{"formula": "bare (010)-oriented β-Ga2O3 surface", "case": "O atom (bonded to Mo, and to Ga of the surface) of intact adsorbed MoO2Cl2, adsorbate coverage of 0.73 per nm²", "xc": "r2SCAN ΔSCF on r2SCAN+rVV10 geometries", "remark": "its lab check passed, but had no case like this; the surface is metastable, as it has a lower form; at best metastable, as a reacted form is lower; less sure, as electrons probably drifted into a level that the hole pulls down", "binding energy E_b of the oxygen 1s level with respect to the vacuum level of the surface without adsorbates (calibrated to one measured line) [eV]": 536.91, "O 1s BE shift from the substrate signal [eV]": 0.57, "final-state (screening) contribution to the O 1s binding energy shift from the substrate line [eV]": -0.57}